Computed values

antipolar orthorhombic (Pbca) ZrO2 with Mn on 9.38% of the cation sites and compensating vacancies on 4.69% of the O sites, stress-free, one quasi-random Zr29Mn3O61 cell by r2SCAN+rVV10 → mean Bader charge of Mn 1.53 e, mean Bader charge of Zr 2.68 e, mean Bader charge of O -1.35 e
Mn-substituted m-phase HfO2 (P21/c) with a Mn cation fraction of 9.38% and a compensating O-vacancy fraction of 4.69%, stress-free, Hf29Mn3O61 SQS supercell, one configuration by r2SCAN+rVV10 → mean Bader charge of Mn 1.51 e, mean Bader charge of Hf 2.71 e, mean Bader charge of O -1.36 e